Simulation summary

At the PBEsol level, carbon atoms randomly occupying nitrogen lattice sites in HfN (Fm-3m) (2.9 defects per 100 lattice sites, i.e. 6% of the N sublattice) shows a smallest nearest-neighbour separation between carbon atoms of 3.19 Å, a minimum C–N nearest-neighbor distance of 3.17 Å, a minimum C–Hf nearest-neighbor distance of 2.23 Å, a smallest nearest-neighbour separation between nitrogen atoms of 3.14 Å, a minimum N–Hf nearest-neighbor distance of 2.23 Å and a smallest nearest-neighbour separation between hafnium atoms of 3.15 Å. According to PBEsol, randomly placed interstitial C atoms in NiSi (Pnma) (12.0 per 100 lattice sites, begun on the site that a learned potential chose) (remark: the interstitials may not be on their most stable site; the lattice partly rebuilt itself on relaxing; a cell changed shape, which a film might not allow) has a smallest nearest-neighbour separation between carbon atoms of 2.70 Å, a minimum C–Ni nearest-neighbor distance of 1.86 Å, a minimum C–Si nearest-neighbor distance of 1.80 Å, a smallest nearest-neighbour separation between nickel atoms of 2.32 Å, a minimum Ni–Si nearest-neighbor distance of 2.14 Å and a smallest nearest-neighbour separation between silicon atoms of 2.40 Å. At the PBEsol level, carbon atoms inserted at random interstitial positions in Rh (Fm-3m) (N_defects/N_sites = 2.9/100) shows a smallest nearest-neighbour separation between carbon atoms of 2.86 Å, a minimum C–Rh nearest-neighbor distance of 1.94 Å and a smallest nearest-neighbour separation between rhodium atoms of 2.58 Å. At the PBEsol level, randomly placed interstitial C atoms in TiSi2 (Fddd) (11.9 per 100 lattice sites) (remark: a cell changed shape, which a film might not allow) shows a smallest nearest-neighbour separation between carbon atoms of 2.93 Å, a minimum C–Ti nearest-neighbor distance of 2.00 Å, a minimum C–Si nearest-neighbor distance of 1.78 Å, a smallest nearest-neighbour separation between titanium atoms of 2.90 Å, a minimum Ti–Si nearest-neighbor distance of 2.38 Å and a smallest nearest-neighbour separation between silicon atoms of 2.37 Å. At the PBEsol level, carbon atoms inserted at random interstitial positions in Ti (P63/mmc) (N_defects/N_sites = 12.0/100) shows a smallest nearest-neighbour separation between carbon atoms of 2.98 Å, a minimum C–Ti nearest-neighbor distance of 2.05 Å and a smallest nearest-neighbour separation between titanium atoms of 2.78 Å. According to PBEsol, W80C20 in amorphous form (liquid-quenched) (remark: a learned potential made the glass) has a min. C–C NN distance of 2.48 Å, a d_min(C–W) of 2.00 Å and a min. W–W NN distance of 2.45 Å. At the PBEsol level, carbon atoms inserted at random interstitial positions in Ru (P63/mmc) (N_defects/N_sites = 12.0/100) shows a smallest nearest-neighbour separation between carbon atoms of 2.62 Å, a minimum C–Ru nearest-neighbor distance of 1.94 Å and a smallest nearest-neighbour separation between ruthenium atoms of 2.51 Å. According to PBEsol, carbon atoms inserted at random interstitial positions in CoSi (P213) (N_defects/N_sites = 6.2/100) (remark: the interstitials may not be on their most stable site; a cell changed shape, which a film might not allow; not fully relaxed) has a smallest nearest-neighbour separation between carbon atoms of 2.49 Å, a minimum C–Co nearest-neighbor distance of 1.82 Å, a minimum C–Si nearest-neighbor distance of 1.79 Å, a smallest nearest-neighbour separation between cobalt atoms of 2.33 Å, a minimum Co–Si nearest-neighbor distance of 2.12 Å and a smallest nearest-neighbour separation between silicon atoms of 2.45 Å.